TiCoNiGe (I4̄m2, #119) was studied in DFT (r2SCAN), where its nearest-neighbour Co–Ge distance equals 2.54 angstrom, its nearest-neighbour Ti–Co distance equals 2.54 angstrom and its nearest-neighbour Ti–Ni distance equals 2.54 angstrom. NaBiWMoO8 (I-4) was studied in DFT (r2SCAN), where its nearest-neighbour Mo–O distance equals 1.78 angstrom, its nearest-neighbour W–O distance equals 1.79 angstrom, its nearest-neighbour Bi–O distance equals 2.44 angstrom and its nearest-neighbour Na–O distance equals 2.49 angstrom.